Computed values

ordered MgS$_{0.6}$Se$_{0.4}$ (R3m) by LDA -> electron band mass 0.21 mₑ
Na$_2$NbO$_6$Ta (R-3), -2% uniaxial deformation along [0001] by r2SCAN+rVV10 (remark: doubtful) -> electron band mass 0.50 mₑ
Br$_2$CdCl$_2$Zn (Cm), under biaxial strain of +2% in the (100) plane by r2SCAN+D3(BJ) -> electron band mass 0.33 mₑ
As$_2$MgO$_6$ (P4$_2$/mnm) by GGA-PBE -> electron band mass 0.27 mₑ
O$_6$PbSnTi$_2$ (P4/mmm) by r²SCAN (remark: doubtful) -> electron band mass 0.72 mₑ
ordered Hf$_{0.5}$Zr$_{0.5}$O$_2$ (P-42$_1$m) by GGA-PBE (remark: doubtful) -> electron band mass 0.89 mₑ
Mg$_3$PbS$_4$ (R3m), pressurized to 3 GPa by r²SCAN -> electron band mass 0.80 mₑ
Ba$_2$O$_9$PbSn$_3$ (P4/mmm), +1% uniaxial deformation along [100] by r²SCAN -> electron band mass 0.23 mₑ
AsIn$_6$P$_5$ (Pmm2) by GGA-PBE (remark: doubtful: the gap is so narrow that the bands may be inverted) -> electron band mass 0.02 mₑ
GeSi2N4 (Pm), -3.6% biaxial strain in the (100) plane, other dimensions held by LDA (remark: doubtful) -> electron band mass 0.45 mₑ
vacancy-ordered double perovskite I$_6$K$_2$Pt (Fm-3m) by r²SCAN -> electron band mass 0.34 mₑ
SiGeN2O (P21) by GLLB-SC -> electron band mass 0.44 mₑ
MgCdSn2O6 (R3) by r²SCAN -> electron band mass 0.25 mₑ
CdZn2In2O6 (R3m) by GGA-PBEsol -> electron band mass 0.11 mₑ
S$_2$Se$_2$TiZr (P3m1) by r2SCAN+rVV10 -> electron band mass 0.74 mₑ
zinc-blende CGe, under biaxial strain of +3% in the (001) plane by GLLB-SC -> electron band mass 0.34 mₑ